First-principles data

SnGaGe$_2$ (I$\bar{4}$2d) was studied in r2SCAN meta-GGA, where its PDOS(E$_F$) of gallium 4s orbitals per eV per atom of Ga equals 0.013, its PDOS(E$_F$) of gallium 4p orbitals per eV per atom of Ga equals 0.36, its PDOS(E$_F$) of tin 5s orbitals per eV per atom of Sn equals 0.013, its PDOS(E$_F$) of tin 5p orbitals per eV per atom of Sn equals 0.36, its PDOS(E$_F$) of germanium 4s orbitals per eV per atom of Ge equals 0.012 and its PDOS(E$_F$) of germanium 4p orbitals per eV per atom of Ge equals 0.56.

Pt$_3$Rh$_3$Cr$_2$ (Pmmm) was studied in r2SCAN meta-GGA, where its formation energy per atom equals -0.3 eV/atom.

Au$_2$RhBa$_3$ (Pnma) was studied in r2SCAN meta-GGA, where its per-atom electron population of the occupied Ba(5p) states equals 6.0, its Ba 5p-band center vs. E$_F$ (occupied states) equals -14.07 eV, its per-atom electron population of the occupied Rh(4d) states equals 9.0, its Rh 4d-band center vs. E$_F$ (occupied states) equals -1.47 eV, its per-atom electron population of the occupied Au(5d) states equals 9.8 and its Au 5d-band center vs. E$_F$ (occupied states) equals -4.53 eV.

Within r2SCAN meta-GGA, AlWSi (P3$_2$12) is found to have a density of states at the Fermi energy including spin-orbit interaction of 0.49 per eV per atom and a cohesive energy including spin-orbit coupling of 5.51 eV/atom.

Within r2SCAN meta-GGA, PdZrAs (P$\bar{6}$2m) is found to have a per-atom electron population of the occupied Zr(4d) states of 3.1, a Zr 4d-band center vs. E$_F$ (occupied states) of -2.89 eV, a per-atom electron population of the occupied Pd(4d) states of 9.2, a Pd 4d-band center vs. E$_F$ (occupied states) of -4.02 eV, a per-atom electron population of the occupied As(4s) states of 1.5 and an As 4s-band center vs. E$_F$ (occupied states) of -12.65 eV.

Within HSE06 hybrid DFT, YTeO4F (C2/m) is found to have a calculated E$_g$^dir of 4.83 eV, a calculated band gap including spin-orbit coupling of 4.83 eV and a calculated minimum vertical band gap in the presence of SOC of 4.83 eV.

GaCuPtNi (Pmmm) was studied in r2SCAN meta-GGA, where its (ρλ)_max (worst transport axis) equals 22.4 ×10⁻¹⁶ Ω m².

Within r2SCAN meta-GGA, Ru$_2$Pr$_5$O$_{12}$ (C2/m) is found to have a stiffness matrix element C$_{46}$ of 5.8 GPa.

WInSr$_2$O$_6$ (P2$_1$/c) was studied in r²SCAN+U shifted to the HSE06 gap, where its n(589 nm) nearly ⊥ ab equals 2.03, its refractive index along the b axis at 589 nm equals 2.05 and its principal refractive index at 589 nm (9° from a) equals 2.13.

Within r2SCAN meta-GGA, YMoN3 (Cmcm) is found to have an incompressibility of 154 GPa.

Within HSE06 hybrid DFT, Y$_3$TlK$_4$O$_8$ (R$\bar{3}$m) is found to have a calculated band gap of 3.0 eV.

ZnY$_3$Si$_3$ (Imm2) was studied in r2SCAN meta-GGA (remark: metallic, and in good metals electrons carry most of the heat), where its bulk/shear modulus ratio equals 1.37, its longitudinal acoustic velocity equals 6.17 km/s, its transverse sound velocity equals 3.75 km/s, its average elastic wave velocity v$_m$ equals 4.14 km/s, its θ$_{Debye}$ equals 447 K and its minimum lattice thermal conductivity equals 1.0 W/m·K.

Within r2SCAN meta-GGA, Ca2Cu2Zn15 (R-3m) is found to have a ħω_p (intraband, unscreened) of 5.00 eV, a minimum unscreened plasma energy over polarizations of 4.58 eV, a lowest plasmon energy of 11.78 eV, a plasmonic figure of merit −ε′/ε″ at 633 nm of 0.66, a solar-weighted absorptance of an optically thick sample of 26 % and a daylight transmittance of a 10 nm film of 20 %.

Fe$_4$OF$_6$ (P4$_2$/nmc) was studied in r²SCAN+U, where its nearest-neighbour bond length d(Fe–O) equals 2.03 Å and its nearest-neighbour bond length d(Fe–F) equals 2.12 Å.

Within r2SCAN meta-GGA, In$_5$Ir$_2$Ti$_4$ (P2/m) is found to have an incompressibility of 114 GPa.

Within r2SCAN meta-GGA, W3Fe (Cmmm) is found to have a formation energy per atom of 0.1 eV/atom.

DyErCu2O2Se2 (P4mm) was studied in r²SCAN shifted to the HSE06 gap (remark: 4f levels left out), where its calculated absorption onset relative to the band gap equals 0.05 eV, its energy at which direct absorption first reaches 10 per micrometre equals 3.53 eV, its α$_{dir}$(589 nm) equals 0.00 per μm and its theoretical maximum power conversion efficiency of a 0.5 μm thick solar cell from direct absorption equals 13.3 %.

Recoil-free γ-ray resonance absorption by ruthenium-99 in Ru$_3$MgSc$_4$ (P4/mmm) was studied in r2SCAN meta-GGA, where its average isomer shift relative to Ru metal equals -0.08 mm/s.

Within r2SCAN meta-GGA, Al$_7$Zn$_2$Y$_3$ (R$\bar{3}$m) is found to have a (ρλ)_max (worst transport axis) of 29.6 ×10⁻¹⁶ Ω m².

Ga$_4$ZnSc (Immm) was studied in r2SCAN meta-GGA, where its Drude plasma frequency equals 6.30 eV, its r.m.s. Fermi speed equals 9.75 ×10⁵ m/s, its ρλ equals 12.8 ×10⁻¹⁶ Ω m², its lowest plasma frequency ω$_p$ equals 5.82 eV, its largest principal value of ω$_p$ equals 7.09 eV and its ρλ along the most favorable axis equals 10.9 ×10⁻¹⁶ Ω m².

CrSeS (P6$_3$mc) was studied in r²SCAN+rVV10, where its maximum spin moment within an atomic sphere equals 1.90 μ_B and its energy difference E$_{non}$-AM − E$_{AM}$ between the most stable non-altermagnetic and altermagnetic orders equals -217 meV per magnetic atom.

CuSc$_2$Sb (Amm2) was studied in r2SCAN meta-GGA, where its ⟨q$_{Bader}$⟩(Sc) equals 1.50 e, its ⟨q$_{Bader}$⟩(Cu) equals -1.35 e and its ⟨q$_{Bader}$⟩(Sb) equals -1.65 e.

Ba$_4$SbTe$_2$I (P2/m) was studied in r²SCAN+rVV10, where its Sb-site V$_{zz}$ equals 3.56 ×10²¹ V/m², its asymmetry parameter η of the Sb EFG tensor equals 0.14, its absolute value of the nuclear quadrupole coupling constant of antimony equals 46.8 MHz, its highest pure quadrupole resonance frequency of antimony equals 14.0 MHz, its I-site V$_{zz}$ equals -5.16 ×10²¹ V/m² and its asymmetry parameter η of the I EFG tensor equals 0.21.

C$_2$H$_6$O$_6$S$_2$Zn (Cc) was studied in r²SCAN+rVV10 shifted to the HSE06 gap, where its RI (long-wavelength limit) equals 1.69, its optical permittivity ε$_{opt}$ equals 2.86, its real refractive index (589 nm) equals 1.71, its long-wavelength birefringence equals 0.039, its birefringence at 589 nm equals 0.042 and its Abbe's number equals 50.

GaInZnS$_4$ (I$\bar{4}$) was studied in r²SCAN shifted to the HSE06 gap, where its energy at which direct absorption first reaches 1 per micrometre equals 3.08 eV, its calculated absorption onset relative to the band gap equals 0.02 eV, its energy at which direct absorption first reaches 10 per micrometre equals 3.95 eV, its α$_{dir}$(589 nm) equals 0.00 per μm and its theoretical maximum power conversion efficiency of a 0.5 μm thick solar cell from direct absorption equals 3.7 %.

Ni$_8$ScP$_2$ (C2/m) was studied in r2SCAN meta-GGA, where its CIELAB lightness equals 81, its a* coordinate in CIELAB color space equals 0.00, its CIE 1976 b* coordinate equals 5 and its CIELAB chroma C* equals 5.

Within r2SCAN meta-GGA, Zr$_2$AmAcO$_7$ (Imma) is found to have a nearest-neighbour bond length d(Zr–O) of 2.10 Å, a nearest-neighbour bond length d(Am–O) of 2.26 Å and a nearest-neighbour bond length d(Ac–O) of 2.44 Å.

Within r2SCAN meta-GGA, Co$_3$Sc$_2$Si$_4$ (Cmce) is found to have a Sc-site V$_{zz}$ of -2.53 ×10²¹ V/m², an asymmetry parameter η of the Sc EFG tensor of 0.97, an absolute value of the nuclear quadrupole coupling constant of scandium of 13.4 MHz and a highest pure quadrupole resonance frequency of scandium of 2.59 MHz.

K2NaInCl6 (P21/c) was studied in r²SCAN+rVV10, where its average Bader volume of K equals 21.1 Å^3, its average Bader volume of Na equals 8.9 Å^3, its average Bader volume of In equals 13.4 Å^3 and its average Bader volume of Cl equals 32.9 Å^3.

LiO$_2$ (Pbca) was studied in r2SCAN meta-GGA, where its per-atom electron population of the occupied O(2p) states equals 4.3 and its centre of gravity of the occupied O 2p states with respect to the top of the valence band equals -4.84 eV.

Within r2SCAN meta-GGA, Rh$_6$CaSiAs$_3$ (P$\bar{6}$m2) is found to have a Ca-site V$_{zz}$ of -0.77 ×10²¹ V/m², an asymmetry parameter η of the Ca EFG tensor of 0.00, an absolute value of the nuclear quadrupole coupling constant of calcium of 0.763 MHz, a highest pure quadrupole resonance frequency of calcium of 0.164 MHz, a Si-site V$_{zz}$ of -0.50 ×10²¹ V/m² and an asymmetry parameter η of the Si EFG tensor of 0.00.

Within r2SCAN meta-GGA, Zr$_4$LuLa$_3$O$_{14}$ (R$\bar{3}$m) is found to have a hole effective mass in the ab plane of 2.0 m0 and a c-axis hole mass m$_h$,c of 3.1 m0.